According to DFT (PBEsol), Na6Ba2SrTe6 (space group R-3) has a formation energy of -1.24 eV per atom. At the r2SCAN+rVV10 level, OsTe2 (space group Pnnm) shows a formation energy of -0.15 eV per atom. According to DFT (r2SCAN), BiBO3 (space group P212121) has a formation energy of -1.97 eV per atom. According to DFT (r2SCAN), Be₃N₄W (space group P3̄m1, trigonal) has a formation energy of -0.95 eV per atom.